Simulation summary

| Compound | Space group | System | Method | Remark | Result | experiment |
|---|---|---|---|---|---|---|
| Hf12Re3Ir49 | Fm-3m | - | HSE06 | - | theoretical band gap 0.00 eV | - |
| Zn4Te3Se | P-43m, #215 | - | r2SCAN | - | shear modulus 26 GPa; Young's modulus 67 GPa | - |
| Sc3CrC2N2 | P6_3/mmc, #194 | - | r2SCAN | - | volume 10.9 Å³ per atom | - |
| Ni2AlO4 | P4_332, #212 | - | r2SCAN | - | formation energy -1.86 eV per atom | - |
| ZnSn2Sb2 | I4_1/amd, #141 | - | r²SCAN+rVV10 | - | bulk modulus 49 GPa | - |
| (10-1)-oriented ZrNb5C6 surface | C2/m, #12 | - | r2SCAN | - | surface energy 1.60 J/m² | - |
| Sc2Sn3N4 | P3m1, #156 | spin-restricted | r²SCAN+rVV10 | - | density 5.42 g/cm³; cohesive energy 5.19 eV/atom; states at Fermi level 0.16 per eV per atom | - |
| Ir3B | R-3c | (01-15) surface | r2SCAN | perhaps lowered by a distortion | surface energy 1.98 J/m² | - |
| MgSO3·5H2O | P1 | - | r²SCAN+rVV10 | - | density 1.88 g/cm³; energy above competing phases 45 meV/atom; cohesive energy 3.86 eV/atom | - |
| PmP2O6Br | C2/m, #12 | - | r²SCAN+rVV10 | - | volume 17.1 Å³ per atom | - |
| rock-salt MgO | - | - | r²SCAN0 | - | theoretical band gap 8.11 eV | band gap = 7.8 eV (rock-salt, approximate) |
| PdGa2O3 | P2/m, #10 | - | r2SCAN | - | density 7.14 g/cm³; energy above competing phases 75 meV/atom; cohesive energy 4.71 eV/atom; states at Fermi level 0.20 per eV per atom | - |